DFT results

monolayer GaSe on a polar monolayer of α-In2Se3-type In2Te3, 2×2 on √3×√3 cells, rotated by 30°, the polar layer strained to fit, the polar layer's dipole towards GaSe, which lies on its fourfold side | rev-vdW-DF2 with spin-orbit coupling (remark: not checked against measurements) | GaSe CBM referenced to the vacuum level on the polar-layer side -4.694 eV